Computed values

Calculations on calcite-type indium borate in No. 167 with r2SCAN+rVV10 yield a net magnetic moment μ of 0.00 μB per atom.
Calculations on strontium gallate in No. 4 with r²SCAN yield a G-modulus of 39 GPa and a Young's modulus (Y) of 99 GPa.